DFT results

Compound; System; Functional; Remark; Shortest bond length Ti-Si [Å]; Longest bond length Ti-Si [Å]; Bond length Ti-Al (to the adsorbate) [Å]
bare TiSi2 (001) substrate (C54 phase); "surface Ti atom (bonded to 8 Si, and to Al of the adsorbate; level with the adsorbate-free surface's top heavy atom) beside reacted AlHMe2 (split into C2H6Al (on Si and Ti) and H (on Si and Ti)), 0.64 nm⁻² coverage"; r²SCAN+rVV10; "the thin slab distorts; the surface is metastable, as it has a lower form; other products may be lower"; 2.53; 2.95; 2.95